formula  symmetry  theory  mean atomic volume [Å³/atom]
ordered Ta0.5Nb1.5VSe8S  Pm, No. 6  r2SCAN+rVV10  21.0